Simulation summary

Within PBEsol, ordered Mg0.5Hg0.5Te (No. 156) is found to have a formation energy from the elements of -0.5 eV/atom.